crystal; space group; system; functional; work function [eV]
Y2In; No. 194; (100)-oriented surface; DFT (r2SCAN); 3.35
half-Heusler NbCoSb; -; (110)-oriented surface; DFT (r2SCAN); 4.30
ZrOsSi; Pnma; (100) surface; DFT (r2SCAN); 3.06
Er5Tl3; No. 140; (103)-oriented surface; r2SCAN+rVV10; 3.46
Ti3Fe2Si3; P63/mcm; (10-10) surface; DFT (r2SCAN); 5.07
Pd5HgSb; No. 123; (100)-oriented surface; DFT (r2SCAN); 4.66
Fe3Al2Si; No. 164; (10-12)-oriented surface; DFT (r2SCAN); 4.40
CaPtCu; Imma; (011) surface; DFT (PBEsol); 3.09
Y3N2; R-3m; (01-15) surface; r2SCAN+rVV10; 2.65
Ni3B; No. 62; (031)-oriented surface, non-spin-polarized; DFT (r2SCAN); 5.12
Ti3V2Si3; No. 193; (10-12)-oriented surface; DFT (r2SCAN); 4.25
NdMn2Si2; No. 139; (103)-oriented surface; DFT (r2SCAN); 3.74